When Ba$_{7}$ZrCa$_{4}$Au$_{4}$ [#44] (long dopant–dopant distance) is calculated with PET-OMat-S (machine-learned potential), the energy change ΔE on forming the pair from isolated defects is -0.054 eV.
We ran PET-OMAD-S (machine-learned potential) on the (110) Nb$_{5}$V surface [#12] (film thickness 12.2 Å) and found that its surface energy γ is 2.41 J m-2.
When the (110) Ti$_{2}$NbCN$_{2}$ surface [#107] (film thickness 6.4 Å) is calculated with r2SCAN+SOC (remark: doubtful), the electronic density of states near the Fermi level (within about 0.2 eV) is 0.382 states/eV per atom.
We ran HSE06 on the (11-20) corundum-type Ga$_{2}$O$_{3}$ surface (film thickness 10.0 Å) and found that its mean nearest-neighbour (NN) spacing is 1.889 Å, its film thickness t from the outermost nuclear positions is 9.496 Å and its minimum distance between any two atoms is 1.800 Å.